Formula	Symmetry	Case	Method	Remark	Result
CoBiAsO5	P-1, no. 2	neutral missing oxygen atom (site 1 of 5), 32 atoms per supercell	r2SCAN meta-GGA	-	total spin magnetic moment of the cell 12 μ_B; largest local magnetic moment (spin contribution) 2.638 μ_B
PbO2	Pnnm	(001) surface, 8.5 Å film	HSE06 hybrid DFT	-	VBM depth below vacuum 7.7 eV
Sn4Ge3Si5	Pm, no. 6	bismuth-on-tin substitution (next to 2 Si and 2 Sn), on 1 of 8 sublattice sites	DFT (PBEsol)	doubtful	substitution energy E_sub 0.7 eV
Cr5Mn	C2/m, no. 12	(1 1 0)-oriented surface, 10.6 Å thick film	HSE06 hybrid DFT	-	calculated bandgap energy 0.0 eV